{"formula": "bare (010) surface of NiSi (space group Pnma, b < a and b < c)", "case": "surface Ni atom (bonded to 4 Si, and to Ge of the adsorbate; 0.1 Å above the adsorbate-free surface's top heavy atom) beside reacted GeCl4 (split into Cl3Ge (on Ni and Si) and Cl (on Si)), coverage 0.89 per nm²", "xc": "PBEsol ΔSCF on r²SCAN+rVV10 geometries", "remark": "its lab check passed, but had no case like this; the thin slab distorts; the surface is metastable, as it has a lower form; other products may be lower", "Ni 2p3/2 CLS relative to the substrate component [eV]": -0.34}